Calculated properties

SiO2/relaxed Si0.5Ge0.5(001), Ge atom (bonded to 2 Si at 2.45 to 2.46 Å and 1 Ge at 2.53 Å; 0.0 Å from the defect's centre; 0.7 Å into the Si0.5Ge0.5 from the interface) at a Ge dangling bond (backed by two Si and one Ge) (charge -1; 0.7 Å into the Si0.5Ge0.5 from the interface) in a stack by HSE06 (remark: one small model of the interface; the alloy is an ordered stand-in) -> germanium partial atomic charge (IAO scheme, ground state) -0.31 e
HfO2/Ge(001), Ge atom (bonded to 1 F at 1.82 Å and 3 Ge at 2.42 to 2.58 Å; bonded to the added F; 0.8 Å into the Ge from the interface) at a Ge dangling bond (backed by three Ge) with added F (charge 0; at the interface) in a stack by HSE06 (remark: one small model of the interface) -> germanium partial atomic charge (IAO scheme, ground state) 0.48 e